Computed values

| formula | system | theory | remark | ⁶⁹Ga isotropic hyperfine coupling constant [MHz] | ⁶⁹Ga hyperfine tensor principal component with the smallest absolute value [MHz] | ⁶⁹Ga hyperfine tensor eigenvalue of second-largest magnitude [MHz] | ⁶⁹Ga hyperfine coupling Azz (largest-magnitude principal value) [MHz] |
|---|---|---|---|---|---|---|---|
| a-In-Ga-O (cation ratio In:Ga = 1:5) | Ga atom (neighbours O at 1.77, 1.83 and 1.93 Å; H at 1.75 Å; nearest metal Ga at 3.14 Å; 1.75 Å from the defect) with the most spin in its sphere at an O vacancy holding two H (charge +1; as H2; the missing O was bonded to 1 In and 2 Ga; nearest metals Ga at 1.9 Å, Ga at 2.2 Å, In at 2.4 Å, Ga at 3.3 Å and Ga at 3.6 Å) | DFT-r2SCAN | not checked against measurements; a learned potential made the glass; this method's Ga and In couplings were 30 to 70% too small in two measured radicals; the isotropic part lacks core polarization; this form is never the stable one in HSE06 | 1324 | 1254 | 1257 | 1460 |
| amorphous oxide with a metal composition of In:Ga:Zn = 1:4:1 | Ga atom (neighbours O at 1.81, 1.83 and 1.88 Å; nearest metal Zn at 2.96 Å; 2.09 Å from the defect) with the most spin in its sphere at interstitial H (charge 0; as a hydroxyl; nearest metals Ga at 2.1 Å, Ga at 2.4 Å, Zn at 2.4 Å, Ga at 2.6 Å and Ga at 3.3 Å) | HSE06 on r²SCAN geometries | not checked against measurements; a learned potential made the glass; it may ionize in a larger cell; this method's Ga and In couplings were 30 to 70% too small in two measured radicals; the isotropic part lacks core polarization; this form is never the stable one in HSE06 | 2160 | 2080 | 2083 | 2317 |
| amorphous oxide with a metal composition of In:Ga:Zn = 1:2:1 | Ga atom (neighbours O at 1.83, 1.84, 1.89 and 1.92 Å; nearest metal Ga at 2.73 Å; 2.02 Å from the defect) at an O vacancy (charge +1; the missing O was bonded to 1 In and 2 Ga; nearest metals In at 1.7 Å, Ga at 2.0 Å, Ga at 2.0 Å, Ga at 3.6 Å and Ga at 3.8 Å) | DFT-r2SCAN | not checked against measurements; a learned potential made the glass; this method's Ga and In couplings were 30 to 70% too small in two measured radicals; the isotropic part lacks core polarization; this form is never the stable one in HSE06 | 60.4 | 51.9 | 54.5 | 75.0 |
| a-In-Ga-O (cation ratio In:Ga = 1:2) | Ga atom (neighbours O at 1.85, 1.87 and 1.89 Å; nearest metal In at 2.91 Å; 1.8 Å from the defect) with the most spin in its sphere at an O vacancy (charge +1; the missing O was bonded to 1 In and 2 Ga; nearest metals Ga at 1.8 Å, Ga at 2.0 Å, In at 2.3 Å, In at 3.3 Å and Ga at 3.5 Å) | DFT-r2SCAN | not checked against measurements; a learned potential made the glass; it may ionize in a larger cell; this method's Ga and In couplings were 30 to 70% too small in two measured radicals; the isotropic part lacks core polarization; this form is never the stable one in HSE06 | 2445 | 2386 | 2389 | 2559 |
| a-Ga-Zn-O (cation ratio Ga:Zn = 2:1) | Ga atom (neighbours O at 1.77, 1.83 and 1.83 Å; H at 1.73 Å; nearest metal Zn at 2.73 Å; 1.73 Å from the defect) at an O vacancy holding two H (charge +1; as two H on metals; the missing O was bonded to 2 Ga and 1 Zn; nearest metals Zn at 1.8 Å, Ga at 1.9 Å, Ga at 2.2 Å, Ga at 3.0 Å and Ga at 3.3 Å) | HSE06 on r²SCAN geometries | a learned potential made the glass; the structure isn't a minimum in HSE06; this method's Ga and In couplings were 30 to 70% too small in two measured radicals; the isotropic part lacks core polarization; this form is never the stable one in HSE06 | -39.3 | 14.1 | -63.9 | -68.0 |
| amorphous oxide with a metal composition of In:Ga:Zn = 1:3:6 | Ga atom (neighbours O at 1.83, 1.84, 1.87 and 1.90 Å; nearest metal Zn at 2.96 Å; 2.39 Å from the defect) at interstitial H (charge 0; as H on metal; nearest metals Zn at 1.8 Å, Zn at 1.8 Å, Ga at 2.4 Å, Ga at 2.7 Å and Zn at 3.0 Å) | HSE06 on r²SCAN geometries | a learned potential made the glass; the structure isn't a minimum in HSE06; this method's Ga and In couplings were 30 to 70% too small in two measured radicals; the isotropic part lacks core polarization; this form is never the stable one in HSE06 | -37.3 | -36.7 | -37.5 | -37.7 |
| amorphous Ga2O3 | Ga atom (neighbours O at 1.85, 1.85, 1.86 and 1.89 Å; nearest metal Ga at 3.02 Å; 4.64 Å from the defect) at an O vacancy holding one H (charge 0; as H on metal; the missing O was bonded to 3 Ga; nearest metals Ga at 1.8 Å, Ga at 2.0 Å, Ga at 2.1 Å, Ga at 3.2 Å and Ga at 3.4 Å) | LAK on r²SCAN geometries | not checked against measurements; a learned potential made the glass; the isotropic part lacks core polarization; this form is never the stable one in HSE06 | 48.2 | 45.9 | 46.0 | 52.7 |
| InGaZnO4 in the amorphous state | Ga atom (neighbours O at 1.84, 1.84 and 1.87 Å; nearest metal Zn at 2.85 Å; 1.67 Å from the defect) with the most spin in its sphere at an O vacancy (charge +1; the missing O was bonded to 1 In, 1 Ga and 1 Zn; nearest metals Ga at 1.7 Å, Zn at 2.1 Å, In at 2.2 Å, Zn at 2.8 Å and Zn at 3.0 Å) | LAK on r²SCAN geometries | not checked against measurements; a learned potential made the glass; the isotropic part lacks core polarization; this form is never the stable one in HSE06 | 1684 | 1612 | 1613 | 1827 |
| amorphous oxide with a metal composition of In:Ga:Zn = 1:1:4 | Ga atom (neighbours O at 1.85, 1.85 and 1.87 Å; nearest metal Zn at 3.07 Å; 1.76 Å from the defect) with the most spin in its sphere at an O vacancy (charge +1; the missing O was bonded to 1 Ga and 2 Zn; nearest metals Ga at 1.8 Å, Zn at 2.0 Å, Zn at 2.3 Å, Zn at 3.1 Å and Zn at 3.1 Å) | DFT-r2SCAN | not checked against measurements; a learned potential made the glass; this method's Ga and In couplings were 30 to 70% too small in two measured radicals; the isotropic part lacks core polarization; this form is never the stable one in HSE06 | 1952 | 1883 | 1885 | 2088 |
| amorphous Ga-Zn oxide (Ga:Zn = 5:1) | Ga atom (neighbours O at 1.82, 1.83, 1.86 and 1.88 Å; H at 2.19 Å; nearest metal Ga at 3.01 Å; 2.19 Å from the defect) at interstitial H (charge 0; as H on metal; nearest metals Zn at 1.9 Å, Ga at 1.9 Å, Ga at 2.2 Å, Ga at 2.9 Å and Zn at 2.9 Å) | HSE06 on r²SCAN geometries | a learned potential made the glass; this method's Ga and In couplings were 30 to 70% too small in two measured radicals; the isotropic part lacks core polarization; this form is never the stable one in HSE06 | -60.7 | -58.6 | -61.2 | -62.4 |
| a-Ga-Zn-O (cation ratio Ga:Zn = 1:1) | Ga atom (neighbours O at 1.80, 1.83 and 1.84 Å; nearest metal Ga at 2.60 Å; 1.94 Å from the defect) at an O vacancy (charge +1; the missing O was bonded to 3 Ga; nearest metals Ga at 1.6 Å, Ga at 1.9 Å, Ga at 2.7 Å, Zn at 3.2 Å and Zn at 3.2 Å) | DFT-r2SCAN | not checked against measurements; a learned potential made the glass; this method's Ga and In couplings were 30 to 70% too small in two measured radicals; the isotropic part lacks core polarization; this form is never the stable one in HSE06 | 690 | 632 | 633 | 805 |
| a-Ga-Zn-O (cation ratio Ga:Zn = 1:5) | Ga atom (neighbours O at 1.85, 1.86 and 1.87 Å; nearest metal Zn at 3.05 Å; 1.67 Å from the defect) with the most spin in its sphere at an O vacancy (charge +1; the missing O was bonded to 1 Ga and 2 Zn; nearest metals Ga at 1.7 Å, Zn at 1.9 Å, Zn at 2.0 Å, Ga at 3.1 Å and Zn at 3.2 Å) | DFT-r2SCAN | not checked against measurements; a learned potential made the glass; this method's Ga and In couplings were 30 to 70% too small in two measured radicals; the isotropic part lacks core polarization; this form is never the stable one in HSE06 | 1369 | 1307 | 1308 | 1491 |
| amorphous oxide with a metal composition of In:Ga:Zn = 3:2:1 | Ga atom (neighbours O at 1.82, 1.87, 1.88 and 1.90 Å; nearest metal Zn at 2.99 Å; 2.31 Å from the defect) at an O vacancy (charge +1; the missing O was bonded to 2 In and 2 Ga; nearest metals In at 2.1 Å, Ga at 2.3 Å, In at 2.3 Å, Ga at 2.4 Å and In at 3.0 Å) | DFT-r2SCAN | not checked against measurements; a learned potential made the glass; it may ionize in a larger cell; this method's Ga and In couplings were 30 to 70% too small in two measured radicals; the isotropic part lacks core polarization; this form is never the stable one in HSE06 | 107 | 104 | 105 | 114 |
| a-In-Ga-O (cation ratio In:Ga = 2:1) | Ga atom (neighbours O at 1.81, 1.86 and 1.87 Å; nearest metal Ga at 3.12 Å; 1.83 Å from the defect) with the most spin in its sphere at an O vacancy (charge +1; the missing O was bonded to 2 In and 1 Ga; nearest metals Ga at 1.8 Å, In at 2.2 Å, In at 2.6 Å, In at 3.2 Å and In at 3.4 Å) | HSE06 on r²SCAN geometries | not checked against measurements; a learned potential made the glass; it may ionize in a larger cell; this method's Ga and In couplings were 30 to 70% too small in two measured radicals; the isotropic part lacks core polarization; this form is never the stable one in HSE06 | 1356 | 1297 | 1301 | 1471 |
| amorphous oxide with a metal composition of In:Ga:Zn = 1:1:2 | Ga atom (neighbours O at 1.81, 1.83 and 1.84 Å; nearest metal Ga at 3.16 Å; 1.81 Å from the defect) with the most spin in its sphere at an O vacancy (charge +1; the missing O was bonded to 1 Ga and 3 Zn; nearest metals Ga at 1.8 Å, Zn at 2.1 Å, Zn at 2.2 Å, Zn at 2.2 Å and In at 2.9 Å) | LAK on r²SCAN geometries | not checked against measurements; a learned potential made the glass; it may ionize in a larger cell; the isotropic part lacks core polarization; this form is never the stable one in HSE06 | 959 | 909 | 913 | 1054 |
| amorphous oxide with a metal composition of In:Ga:Zn = 2:3:1 | Ga atom (neighbours O at 1.82, 1.84 and 1.87 Å; nearest metal Zn at 3.10 Å; 1.91 Å from the defect) with the most spin in its sphere at an O vacancy (charge +1; the missing O was bonded to 2 In and 2 Ga; nearest metals Ga at 1.9 Å, In at 2.3 Å, Ga at 2.5 Å, In at 2.8 Å and In at 3.6 Å) | DFT-r2SCAN | not checked against measurements; a learned potential made the glass; it may ionize in a larger cell; this method's Ga and In couplings were 30 to 70% too small in two measured radicals; the isotropic part lacks core polarization; this form is never the stable one in HSE06 | 1752 | 1688 | 1689 | 1880 |
| amorphous In-Ga-Zn oxide (In:Ga:Zn = 3:1:1) | Ga atom (neighbours O at 1.83, 1.83 and 1.92 Å; nearest metal In at 3.05 Å; 1.63 Å from the defect) with the most spin in its sphere at an O vacancy (charge +1; the missing O was bonded to 2 In, 1 Ga and 1 Zn; nearest metals Ga at 1.6 Å, In at 2.2 Å, In at 2.3 Å, Zn at 2.6 Å and Ga at 3.2 Å) | DFT-r2SCAN | not checked against measurements; a learned potential made the glass; the structure isn't a minimum in HSE06; it may ionize in a larger cell; this method's Ga and In couplings were 30 to 70% too small in two measured radicals; the isotropic part lacks core polarization; this form is never the stable one in HSE06 | 2142 | 2079 | 2083 | 2265 |